Computed values

Ni3CuSn3 in Cm, (010) facet, 6.1 Å film | DFT-HSE06 | E_vac − E_F 4.42 eV
Nb3MoCN2 in Immm, (010) surface, 10.9 Å film | DFT-PBEsol | E_vac − E_F 3.59 eV
MnB in Cmcm, (100) facet, 4.4 Å film | DFT-PBEsol | E_vac − E_F 4.58 eV
Hf6CN2 in P-31m, (11-20) facet, 8.3 Å film | DFT-HSE06 | E_vac − E_F 3.41 eV
ZrNi2Cu in I4/mmm, (100) surface, 7.6 Å film | DFT-HSE06 | E_vac − E_F 3.87 eV
Zr3Se, film, in (110) orientation,, about 8 Å thick, with Hf for the outermost Zr | DFT-PBEsol | E_vac − E_F 3.49 eV
InAl8 in I4/mmm, (001) surface, 4.0 Å film | DFT-HSE06 | E_vac − E_F 4.45 eV
WTi3Mo2C6 in C2/m, (110) facet, 8.6 Å film | r2SCAN+SOC | E_vac − E_F 3.91 eV
UHg2 in P6/mmm, (11-20) facet, 5.1 Å film | DFT (LDA) | E_vac − E_F 4.31 eV
CaCo4In6 in I-42m, (001) surface, 4.8 Å film | HISS (remark: doubtful) | E_vac − E_F 4.10 eV
MgSc3In2, film, in (10-10) orientation,, about 9 Å thick ({211} on the underlying cubic axes) | DFT-r2SCAN | E_vac − E_F 3.62 eV
SrScPt2Ga2 in P-3m1, (10-10) facet, 11.4 Å film | DFT-HSE06 | E_vac − E_F 4.06 eV
UPd2Ge2 in I4/mmm, (100) surface, 4.1 Å film | DFT (LDA) (remark: not the ground state) | E_vac − E_F 4.62 eV
AlSnS2 in R-3m, (11-20) facet, 5.2 Å film | BLYP | E_vac − E_F 4.84 eV
Hf4TiN5 in I4/m, (110) surface, 10.0 Å film | DFT-PBEsol | E_vac − E_F 2.75 eV
LaNiAu2 in Cmcm, (001) facet, 7.5 Å film | vdW-DF-C09 | E_vac − E_F 3.92 eV